Au2CuSn3 (space group P-3m1), (10-10) surface, 3.7 Å film / PET-MAD-S 1.6 (machine-learned potential) / specific surface energy 0.62 J/m²
pilsenite (Bi4Te3) (space group R-3m), (11-20) surface, 8.9 Å film / PBE+D3 (remark: doubtful: it includes the strain energy of another functional's geometry) / specific surface energy 0.60 J/m²
cuprous chromite (space group C2/m), Pb_{Cr} defect, on 1 of 8 sublattice sites / GGA-PBEsol / net μ_spin per cell 2.001 Bohr magnetons / maximum atom-resolved spin moment 2.709 Bohr magnetons
MoNi (space group P4/mmm) / GGA-PBEsol / softest optical mode frequency at q = 0 (negative if unstable) 184.4 cm⁻¹
bcc niobium(001), t_film = 8.2 Å / GGA-PBEsol / work function Φ 3.69 eV; vs measured: work function 4.02 eV (bcc, single crystal, (001) face)
IrPt3Si4 (space group Pm), Ga_{Si} defect (site 1 of 4), dopant: Ga, 6.25% / r²SCAN / lattice constant a 5.504 Å / length of lattice vector b 3.592 Å / unit cell dimension c 6.021 Å / ⟨d⟩ from the doped site to its 8 NNs 2.632 Å / relative change in volume per atom 0.339 %
BiSbSe3 (space group R3m), sheet, 3 layers / optB86b-vdW (remark: doubtful) / electron affinity 5.26 eV
β-tin silicon (space group I41/amd), In_{Si} defect, on 1 of 48 sublattice sites / GGA-PBE (remark: doubtful: it includes the strain energy of another functional's geometry) / substitutional energy 0.68 eV
Y2InCu (space group P4/mmm) / SevenNet-l3i5 (machine-learned potential) / B0 65 GPa
zirconium ditelluride, isolated sheet / WC / density of states within about 0.4 eV of the Fermi energy 0.318 states/eV per atom
HfZrTi2N2 (space group Cmmm) / PET-OMat-S (machine-learned potential) / enthalpy of formation -1.32 eV/atom
MoSTe (space group P-3m1), isolated sheet, N = 4 layers / PBE+D3(BJ) / electron affinity 5.01 eV